Computed values

With r²SCAN+rVV10, with faces that PET-OMat relaxed and DFT didn't, we obtain for tetragonal calcium tin chloride CaSn2Cl6 (space group P4_2/mnm) (face: (0 0 1)) a formation energy of a 5 nm nanoparticle (slabs relaxed with an MLIP only) of -1.653 eV atom⁻¹.